First-principles data

GGA-PBEsol predicts that W2CrMo (space group P4/mmm) has a lowest zone-center optical phonon frequency (negative if imaginary) of 125.0 cm⁻¹.
PET-OMat-S (machine-learned potential) gives rhombohedral Pb5S2Se2Te (space group R3m, #160) a lowest zone-center optical phonon frequency (negative if imaginary) of 13.65 cm⁻¹.
rVV10 predicts that monoclinic nickel copper sulfide Ni2CuS6 (space group C2/m, #12) has a lowest zone-center optical phonon frequency (negative if imaginary) of 49.30 cm⁻¹.
SevenNet-0 (machine-learned potential) gives monoclinic iridium platinum nickel silicide IrPt4Ni3Si4 (space group Pm, #6) a lowest zone-center optical phonon frequency (negative if imaginary) of 33.86 cm⁻¹.
r²SCAN predicts that CaPdGe (space group P21/c) has a lowest zone-center optical phonon frequency (negative if imaginary) of 60.26 cm⁻¹.
PET-OMat-S (machine-learned potential) predicts that monoclinic PbGe7SeTe7 (space group Cm, #8) has a lowest zone-center optical phonon frequency (negative if imaginary) of 36.04 cm⁻¹.
PET-OMAD-S (machine-learned potential) gives rhombohedral lead magnesium selenide Pb3MgSe4 (space group R-3m, #166) a lowest zone-center optical phonon frequency (negative if imaginary) of 38.62 cm⁻¹.
PET-OMat-S (machine-learned potential) gives rhombohedral aluminum iron germanide Al2Fe3Ge (space group R-3m, #166) (remark: not the ground state) a lowest zone-center optical phonon frequency (negative if imaginary) of 104.3 cm⁻¹.
MACE-MPA-0 (machine-learned potential) gives TaCr2BC (space group Pmc21) a lowest zone-center optical phonon frequency (negative if imaginary) of 32.33 cm⁻¹.
r²SCAN gives tetragonal yttrium cobalt arsenide YCo2As2 (space group I4/mmm, #139) a lowest zone-center optical phonon frequency (negative if imaginary) of 129.6 cm⁻¹.
r²SCAN gives cubic lithium tantalum ruthenium silicide LiTaRuSi (space group F-43m, #216) a lowest zone-center optical phonon frequency (negative if imaginary) of 207.6 cm⁻¹.
PET-OMat-S (machine-learned potential) gives tetragonal yttrium lutetium phosphide Y4LuP5 (space group I4/m, #87) a lowest zone-center optical phonon frequency (negative if imaginary) of 94.19 cm⁻¹.
GGA-PBEsol predicts that trigonal Be3Zn3Se5Te (space group P3m1, #156) has a lowest zone-center optical phonon frequency (negative if imaginary) of 29.44 cm⁻¹.
r²SCAN predicts that cubic strontium tungsten fluoride SrWF6 (space group Fm-3m, #225) has a lowest zone-center optical phonon frequency (negative if imaginary) of 27.13 cm⁻¹.
PET-OMAD-S+D3(BJ) (machine-learned potential) predicts that monoclinic ordered InSe0.5S0.5 (space group P21/m, #11) has a lowest zone-center optical phonon frequency (negative if imaginary) of 38.09 cm⁻¹.
PET-OMat-S (machine-learned potential) gives anti-CdCl2-type dicesium oxide (+3% biaxial strain parallel to (0001), zero out-of-plane strain) a lowest zone-center optical phonon frequency (negative if imaginary) of 49.22 cm⁻¹.